Simulation summary

Formula; Symmetry; Functional; Remark; Transverse acoustic velocity v_T in polycrystalline form [km s⁻¹]; Elastic Debye temperature θ_D [K]
SnPbSi4Ge6; C2; DFT (r2SCAN); -; 3.147; 360.0
Ba6Zn3InGe4; C2; PET-MAD-S 1.6 (machine-learned potential); -; 1.893; 198.0
Ba5CaAs6; Amm2; PET-OMat-S (machine-learned potential); -; 1.844; 186.6
ordered Ta0.25Nb0.75Ni; I4mm; DFT (r2SCAN); -; 2.675; 368.3
Fe12Ir2AlSn; P2/m; MACE-MPA-0 (machine-learned potential); -; 2.576; 366.9
CrWB8; Pmmm; MACE-MPA-0 (machine-learned potential); -; 5.702; 934.6
CoNiAl12; P-1; MEAM (force field); -; 3.285; 440.7
CoRh3Ni4Cu6; Pm; PET-OMat-S (machine-learned potential); -; 2.793; 404.9
SrPb5Te6; P-31m; DFT (r2SCAN); -; 1.680; 168.9
GdCuGe; P63/mmc; DFT (r2SCAN); -; 2.598; 318.6
CaBiSbO4; Cm; SevenNet-l3i5 (machine-learned potential); -; 1.696; 217.4
SrLa3Pd4As4; C2/m; SevenNet-0 (machine-learned potential); -; 1.769; 208.7
BeCd3SeTe3; Cm; HISS; -; 1.846; 198.7
ordered MnAl1.5Ga1.5; C222; hybrid DFT (HSE06); doubtful; 2.683; 351.6
La6Ag3Au; Amm2; DFT (r2SCAN); -; 1.544; 166.3
Ta3TiV4Si4; I4mm; PET-MAD-S 1.6 (machine-learned potential); -; 2.614; 359.3
Zr12AlIn5N6; P-62m; PET-OMat-S (machine-learned potential); -; 3.093; 394.7
Ti2Co3Ir; Pmn21; MACE-MPA-0 (machine-learned potential); doubtful: it relaxed to a cell whose proportions differ from the given one's by over 8%; 2.390; 343.7
Sc6O4N; C2; DFT (r2SCAN); -; 4.805; 690.3
Al4NPAs2; Pmm2; PET-OMAD-S (machine-learned potential); -; 3.707; 465.1
Zr3NbRu; R3m; PET-OMAD-S (machine-learned potential); -; 2.500; 312.7
K2TeI2Br2; Fmmm; DFT (r2SCAN); -; 1.192; 116.3
Ti2Co3NiSi3Ge; P1; PET-OMat-S (machine-learned potential); -; 3.239; 457.8
Co3PdNi2; P3m1; DFT-PBEsol; -; 3.334; 494.1
ordered Ba3.5Sr0.5PdAu3; Fmm2; MACE-MPA-0 (machine-learned potential); -; 1.361; 140.3
Ni5Cu3Au; Imm2; EAM (force field); -; 2.351; 344.1
LiCa4Sc3; Cmmm; hybrid DFT (HSE06); -; 2.010; 211.0
Ba3LiZn2Cd3Ga6; C2; PET-OMAD-S (machine-learned potential); -; 1.845; 215.1
NbPdGe; Pnma; DFT-PBEsol; -; 2.675; 358.4
ordered FePd2Se1.5S0.5; Cm; PET-OMat-S (machine-learned potential); -; 2.189; 291.9
Ce2InGe2; P4/mbm; DFT-PBEsol; -; 2.410; 278.8
PdCu5Ag3; Imm2; MACE-MPA-0 (machine-learned potential); -; 1.894; 260.4